DFT results

ferroelectric orthorhombic (Pca2_1) Hf0.5Zr0.5O2(111) sandwiched between short-circuited Pt(111) electrodes, 6 cation planes thick, ordered alloy, fcc Pt strained to fit the film, abrupt single-domain model, polarization counted from cubic fluorite, with Ta in place of all the outermost cations and 1/2 O added for each outermost cation at its top interface; TASK on r²SCAN+rVV10 geometries (remark: not checked against measurements; an electrode reconstructed); difference between the polarities in the two interfaces' mean electron barrier (polarized up minus down): 0.11 eV
wurtzite-type Al0.67Sc0.33N(0001) capacitor with Ti-terminated TiN(111) electrodes at zero bias, 8 cation planes thick, ordered alloy with zigzag chains of the rarer cation, rock-salt TiN strained to fit the film, abrupt single-domain model, with 1 N removed and 1 O added for each outermost cation at its top interface; r²SCAN+rVV10 (remark: not checked against measurements; the electrode is strained by up to 5.6%; a band edge is near the Fermi level in r2SCAN+rVV10, so carriers may spill into the film); difference between the polarities in the two interfaces' mean electron barrier (polarized up minus down): -1.17 eV
MFM capacitor at V = 0 (film: Pca21 Hf0.5Zr0.5O2 (001), both electrodes: Mo (110)), 8 cation planes thick, ordered alloy, bcc Mo strained to fit the film, single domain, polarization counted from cubic fluorite, with Si in place of all the outermost cations at its top interface; RPBE on r²SCAN+rVV10 geometries (remark: not checked against measurements; an interface reacted); difference between the polarities in the two interfaces' mean electron barrier (polarized up minus down): -0.31 eV
a shorted capacitor of polar (Pca21) Hf0.5Zr0.5O2 (001) between Si-ended CoSi2(001) electrodes, 8 cation planes thick, ordered alloy, fluorite-type CoSi2 strained to fit the film, abrupt single-domain model, polarization counted from cubic fluorite, with 1/2 F added for each outermost cation at its top interface; PBEsol on r²SCAN+rVV10 geometries (remark: not checked against measurements; the electrode is strained by up to 5.1%; an electrode reconstructed); difference between the polarities in the two interfaces' mean electron barrier (polarized up minus down): -0.03 eV; energy difference between the polarities (polarized up minus down): 0.48 J/m²